Computed values

When Pd<sub>2</sub>Si<sub>2</sub>Sr [I4/mmm, No. 139] is calculated with r2SCAN, the hyperbolic bandwidth is 0.00 eV, the C* is 20, the CIELAB L* is 80, the color coordinate a* is 2, the b* is 20 and the minimum plasma energy over polarizations is 5.29 eV.